DFT results

Within LDA (VWN), Sn3PbSe2Te2 in I4/mmm (remark: doubtful: it includes the strain energy of another functional's geometry) is found to have an enthalpy of mixing ΔH_mix from the P4/mmm end members Pb2SeTe and Sn2SeTe of -2.720 meV per atom.